Compound, System, Method, Remark, Result
Ti(CH3NCH2)(N(CH3)2)3 adsorbed on Si/Ti-terminated Ti5Si3(0001), -, rev-vdW-DF2, "this method missed its lab check; the program warned about an electronic state; some starts fell apart, so it may be short-lived", "reaction energy to form it from solid titanium and gaseous CH4, NH3 and H2 2.76 eV"
extra H atom on NiAl(110) (Al/Ni termination) at a pre-existing H coverage of 11.0 nm⁻², A = 1.64 nm², r2SCAN+rVV10//rev-vdW-DF2, the same calculation in rev-vdW-DF2 missed its lab check on clean surfaces, formation energy w.r.t. H2 gas -0.09 eV
"substitutional nitrogen (N_O) near the interface in an amorphous HfO2-on-InGaZn4O7 stack, both layers amorphous", "4.0 Å into the amorphous InGaZn4O7 from interface 2, at a site bonded to 1 Ga + 2 Zn, Fermi level at the VBM of amorphous InGaZn4O7, against N2 molecules and O2 molecules", r²SCAN, one site in one model; not converged with the cell's size; not checked against measurements, "ΔEf, charge state +2 2.47 eV; ΔEf, charge state -1 5.74 eV"
Zn on Si's site near the interface of pseudomorphic Si0.75Ge0.25 on Si(001), "2.0 Å into the Si from interface 1, at a site bonded to 4 Si, Fermi level at the VBM of Si0.75Ge0.25, against hcp Zn and Si", HSE06, one site in one model; a hybrid's energy for a metal is a doubtful reference; not checked against measurements, "ΔEf, charge state 0 2.35 eV; ΔEf, charge state -1 2.39 eV; ΔEf, charge state -2 2.79 eV"
interstitial H near the HfSiO4/Si(001) interface, "0.1 Å into the Si from interface 1, the upper (001) face of Si against HfSiO4, bonded to 1 O at charge +1, bonded to 1 Si at charge -1, Fermi level at the VBM of Si, against H2 molecules", HSE06, one site in one model; its depth differs with its charge; not checked against measurements, "ΔEf, charge state -1 1.52 eV"
CHCN adsorbed on the Al/Ru termination of RuAl(110), -, r2SCAN+rVV10//rev-vdW-DF2, the same calculation in rev-vdW-DF2 missed its lab check; the slab's lower magnetic state isn't used, "ΔEf (vs. CH4(g), NH3(g), H2(g)) 3.45 eV"
CH adsorbed on Al/Co-terminated CoAl(110) precovered with 4.4 AlCl per nm², 0.91 nm² cell, r2SCAN+rVV10//rev-vdW-DF2, the same calculation in rev-vdW-DF2 missed its lab check on clean surfaces; the slab's lower magnetic state isn't used, ΔEf [CH4(g)/H2(g) reference] 0.91 eV; weakening of adsorption relative to the clean surface (positive if weaker) 0.02 eV
"substitutional indium (In_Hf) near the interface in an amorphous HfO2-on-InGaZnO4 stack, both layers amorphous", "d = 1.5 Å from interface 1 (a-HfO2 side), 6-coordinated by O, EF = EV of a-InGaZnO4, reservoirs tetragonal In and hcp Hf", r²SCAN, one site in one model; includes a wider rearrangement of the stack; not converged with the cell's size; not checked against measurements, "ΔEf, charge state +1 6.50 eV"
atomic N coadsorbed with 2.9 preadsorbed CH2CHCH2 per nm² on Ir(111), A = 1.03 nm², r2SCAN+rVV10//rev-vdW-DF2, the same calculation in rev-vdW-DF2 missed its lab check on clean surfaces, ΔEf [NH3(g)/H2(g) reference] 0.42 eV; weakening of adsorption relative to the clean surface (positive if weaker) -0.11 eV
N dopant at the O site of amorphous Ga-Zn-O with cation ratio Ga:Zn = 2:1, "O site originally coordinated by two Ga (1.80, 1.84 Å) and one Zn (2.13 Å), Fermi level at the CBM, referenced to ½N2 and ½O2", HSE06, "a learned potential made the glass; not checked against measurements, and a related check on crystals missed; a single hole may be bound too weakly; one site in one model; includes a lasting rearrangement of the glass", ΔEf (charge 0) 4.33 eV
Al(acac)I adsorbed on Al/Cu-terminated θ-CuAl2(101), acac: acetylacetonate, rev-vdW-DF2, this method missed its lab check, "formation energy (reference states: Al(s), CH4(g), H2O(g), HI(g), H2(g)) 1.16 eV"
P on In's site near the interface of Al2O3 on In-terminated InP(001), "0.4 Å into the InP from interface 1, the upper cation-terminated (001) face of InP against Al2O3, at a site bonded to 3 O + 2 P, Fermi level at the VBM of InP, against black P and tetragonal In", r²SCAN, one site in one model; a charge may be bound only by the small cell; not checked against measurements, "ΔEf, charge state 0 2.14 eV"
"substitutional nitrogen (N_O) near the interface in an amorphous Al2O3-on-In3GaZn2O8 stack, both layers amorphous", "2.4 Å into the amorphous In3GaZn2O8 from interface 1, at a site bonded to 2 Ga + 1 Zn, Fermi level at the VBM of amorphous In3GaZn2O8, against N2 molecules and O2 molecules", r²SCAN, one site in one model; includes a wider rearrangement of the stack; not converged with the cell's size; its depth differs with its charge; not checked against measurements, "ΔEf, charge state +5 -0.18 eV"
"SiHI2 adsorbate on delta-Ni2Si(100) indexed with b < a < c, Ni termination, precovered with Cl at 5.7 nm⁻²", A = 1.05 nm², optB88-vdW//rev-vdW-DF2, the same calculation in rev-vdW-DF2 missed its lab check on clean surfaces, "ΔEf (vs. HI(g), SiH4(g), H2(g)) -3.09 eV"
interstitial O near the interface of orthorhombic Hf0.5Zr0.5O2(100) on amorphous Al2O3, "2.4 Å into the amorphous Al2O3 from interface 1, bonded to 4 Al at charge 0, bonded to 3 Al at charge -2, Fermi level at the VBM of orthorhombic Hf0.5Zr0.5O2, against O2 molecules", HISS, one site in one model; not converged with the cell's size; not checked against measurements, "ΔEf, charge state -1 4.34 eV; ΔEf, charge state -2 6.94 eV"
Al(CH3) adsorbate on the aluminum-terminated (110) face of Al3Ta already covered by 17.2 additional aluminum atoms per square nanometer, A = 1.4 nm², optB88-vdW//rev-vdW-DF2, the same calculation in rev-vdW-DF2 missed its lab check on clean surfaces, formation energy E_f with respect to solid aluminum and gaseous CH4 and H2 0.45 eV; weakening of adsorption relative to the clean surface (positive if weaker) -0.14 eV
CH2OH on Al/Cu-terminated η2-CuAl(001) (axis setting b < c < a), -, rev-vdW-DF2, this method missed its lab check, "ΔEf (vs. CH4(g), H2O(g), H2(g)) 0.33 eV"
"N(CH3)2 adsorbed on (110)-oriented, Al/Rh-terminated RhAl after prior adsorption of 5.9 P atoms per nm²", A = 1.01 nm², RPBE//rev-vdW-DF2, the same calculation in rev-vdW-DF2 missed its lab check on clean surfaces; the surface itself rearranges, "ΔEf (vs. CH4(g), NH3(g), H2(g)) 2.45 eV; weakening of adsorption relative to the clean surface (positive if weaker) -0.11 eV"
interstitial H near the interface of Al2O3 on Al0.25Ga0.75N(0001), "4.6 Å into the amorphous Al2O3 from interface 2, the N face, (000-1), of Al0.25Ga0.75N against Al2O3, bonded to 1 O at charge +1, bonded to 2 Al at charge -1, Fermi level at the VBM of Al0.25Ga0.75N, against H2 molecules", r²SCAN, one site in one model; its depth differs with its charge; not checked against measurements, "ΔEf, charge state +1 -1.77 eV"
atomic C on Si-terminated NiSi2(111) with 15.6 Si per nm² preadsorbed, A = 1.15 nm², r2SCAN+rVV10//rev-vdW-DF2, the same calculation in rev-vdW-DF2 missed its lab check on clean surfaces; the surface itself rearranges; an adsorbed state may be short-lived, ΔEf [CH4(g)/H2(g) reference] 3.26 eV; weakening of adsorption relative to the clean surface (positive if weaker) -0.43 eV
"V_O near the SiO2/Si0.75Ge0.25(110) interface, Si0.75Ge0.25 strained to Si", "2.6 Å inside amorphous SiO2 from interface 2, site coordinated by 2 Si, Fermi level at the valence band maximum of Si0.75Ge0.25, relative to O2 molecules", r²SCAN, one site in one model; the carrier is trapped on other atoms nearby; its rebonding leaves an atom further out short of a bond; not checked against measurements, "ΔEf, charge state +1 6.62 eV"
H interstitial near the amorphous HfO2/amorphous Al2O3 interface, "1.0 Å from interface 1 on the amorphous Al2O3 side, bonded to 1 O when charged +1 and to 1 Al + 1 Hf when charged -1, EF at the valence-band top of amorphous HfO2, relative to molecular H2", r²SCAN, "one site in one model; the H stays a proton, with its electrons on the stack's own atoms; not checked against measurements", "ΔEf, charge state 0 1.93 eV"
amorphous gallium zinc oxide (Ga:Zn = 1:2 in atomic ratio) with interstitial fluorine, "site where it relaxes to a fluoride ion in the -1 charge state, d(F–Zn) = 2.00, 2.15, 2.24 Å, EF = EC, μ_F = ½E(F2)", HISS, a learned potential made the glass; not checked against measurements; one site in one model, ΔEf (charge -1) -4.57 eV
O interstitial near the amorphous Al2O3/amorphous InGaZn4O7 interface, "0.1 Å from interface 1 on the amorphous Al2O3 side, bonded to 2 O when charged +2 and to 2 Al + 3 Zn when charged -2, EF at the valence-band top of amorphous InGaZn4O7, relative to molecular O2", HISS, one site in one model; includes a wider rearrangement of the stack; the defect moves or rebonds away from this site; not converged with the cell's size; not checked against measurements, "ΔEf, charge state -2 4.70 eV"